First-principles data

- Ca3SeC3 (space group Cmmm): DFT (r2SCAN) lattice constant a 5.548 Å, lattice constant b 10.84 Å, lattice constant c 4.898 Å, density 2.652 g/cm³, mean distance to the nearest neighbour 1.998 Å, mean distance from C to its nearest neighbour 1.325 Å
- CoIn2 (space group P4/mmm, No. 123): DFT (r2SCAN) lattice constant a 4.454 Å, lattice constant c 2.907 Å, density 8.309 g/cm³, mean distance to the nearest neighbour 2.659 Å; vs experiment: CoIn2 (CuMg2 type, Fddd): density 8.68 g/cm³
- Sn2TiS3Se3 (space group P3m1, No. 156), at 1 GPa: r2SCAN+rVV10 lattice constant a 3.652 Å, lattice constant c 17.70 Å, density 5.021 g/cm³, mean distance to the nearest neighbour 2.566 Å
- Al4Te3SeAt4 (space group P1), at 2 GPa: HSE06+D3 lattice constant a 7.921 Å, lattice constant b 8.059 Å, lattice constant c 8.275 Å, density 5.926 g/cm³, mean distance to the nearest neighbour 2.545 Å, shortest distance from Al to its first shell of neighbours 2.453 Å
- Ti4Ta4CrMo (space group P-1), -2.4% biaxial strain in the (001) plane: DFT (r2SCAN) lattice constant a 5.237 Å, lattice constant b 5.240 Å, lattice constant c 6.423 Å, density 10.87 g/cm³, mean distance to the nearest neighbour 2.620 Å, shortest distance from Ti to its first shell of neighbours 2.603 Å
- Cs4Pt2S2TeSe (space group Cm, No. 8), at 2 GPa: DFT (r2SCAN) lattice constant a 8.529 Å, lattice constant b 10.59 Å, lattice constant c 7.568 Å, density 6.477 g/cm³, mean distance to the nearest neighbour 2.855 Å, shortest distance from Se to its first shell of neighbours 2.480 Å
- Na2YBiTe3Se (space group Pm, No. 6), +1% biaxial strain in the (010) plane: DFT (r2SCAN) lattice constant a 7.725 Å, lattice constant b 4.343 Å, lattice constant c 7.915 Å, density 5.323 g/cm³, mean distance to the nearest neighbour 3.037 Å, shortest distance from Bi to its first shell of neighbours 3.029 Å
- half-Heusler NbIrGe, +3% uniaxial strain along [111]: DFT (r2SCAN) lattice constant a 6.015 Å, density 10.93 g/cm³, mean distance to the nearest neighbour 2.591 Å, shortest distance from Ge to its first shell of neighbours 2.591 Å, longest distance from Ge to its first shell of neighbours 2.644 Å, mean transverse strain -0.836 %